1. silane (I-43m), -2.4% equibiaxial strain in (111): MACE-MPA-0+D3(BJ) (machine-learned potential) strain energy per atom 0.568 meV/atom, average in-plane stress (tensile positive) -0.321 GPa
2. hafnium silicate (F-43m), ε_[110] = +1.2%, uniaxial: r2SCAN low-frequency dielectric constant 3.7 [experiment: unstrained HfSiO4 (amorphous): static permittivity 11]
3. LiLuCl4 (I4_1/a): PET-MAD-S 1.6 (machine-learned potential) (remark: without LO-TO splitting) highest Γ-point phonon frequency 358 cm⁻¹
4. RhNiAl2 (Fm-3m): LDA atomic volume 12.3 Å^3/atom